Computed values

When Pt2S2SeTe (space group P1) is calculated with HISS, the calculated E_gap is 0.00 eV.